Q: What does r2SCAN give for W6TaNb2 in C2/m?
A: The mean Nb-site bond distance (CN = 14) is 2.962 Å.